hexagonal Ti₄C₂AsSe in No. 187, neutral v_C center, 32-atom supercell by optB88-vdW -> DOS near EF (about ±0.4 eV) 0.509 states/eV per atom
rhombohedral Bi₂S₂Te in No. 160 by PET-OMAD-S+D3(BJ) (machine-learned potential) -> compression modulus 46 GPa